First-principles data

Formula; System; Functional; Remark; E_t − E_v (+1/-1), a-HfO2 [eV]
near-interfacial H_i defect in an a-HfO2/a-Al2O3 stack; on the a-HfO2 side, 2.3 Å from interface 2, bonds: 1 O at charge +1, 2 Hf at charge -1; HISS; "one site in one model; its depth differs with its charge; the same calculation in HSE06 missed its lab check"; 4.38